First-principles data

[r2SCAN meta-GGA] cubic Sr2ZrTaO6 (Fm-3m), uniaxial [110] strain of -0.5%: density = 6.609 g cm⁻³, mean distance to the closest neighbouring atom = 2.183 Å, shortest bond length from Ta to its first coordination sphere = 1.998 Å, longest Ta–neighbour distance in the first coordination sphere = 2.001 Å, mean transverse normal strain = 0.164 %
[r2SCAN meta-GGA] wurtzite-stannite Cu2CdGeS4, uniaxial [001] strain of -0.8%: directional harmonic mean hole mass ⟨1/mh*⟩⁻¹ = 0.482 mₑ, E_strained − E_unstrained = 0.529 meV per atom, tension-positive uniaxial stress = -0.953 GPa
[r2SCAN meta-GGA] MoNi4 (R-3m): ΔEf = 0.16 eV/atom
[HSE06 hybrid DFT] orthorhombic LiScTe2 (Imm2): calculated E_gap = 1.16 eV
[r2SCAN meta-GGA] trigonal CdZnSi2O6 (P3m1): photon energy at which the absorption coefficient reaches 10 μm⁻¹ = 3.411 eV, power reflection coefficient at 589 nm = 12.67 %, real part of the complex refractive index at 589 nm = 2.103, extinction coefficient κ (λ = 589 nm) = 0.067, real part of the complex refractive index at 193 nm = 1.957, extinction coefficient κ (λ = 193 nm) = 0.474
[HSEsol] orthorhombic SrCo2Ga2 (Fddd) (remark: doubtful: the gap is so narrow that the bands may be inverted): directional harmonic mean hole mass ⟨1/mh*⟩⁻¹ = 0.195 mₑ
[optPBE-vdW] monoclinic In5AlP4Sb2 (Cm): atomic volume = 28.9 Å³ per atom
[DFT (PBEsol)] monoclinic NaLa2TlSe3S (C2/m), ordered, space group C2/m, 42% unlike pairs: ΔEf = -1.57 eV/atom